DFT results

When orthorhombic Ta₄Re₂MoIr (Pmmm, orthorhombic) is calculated with DFT-r2SCAN, the average distance d_avg from Re to the 8 nearest atoms is 2.766 Å.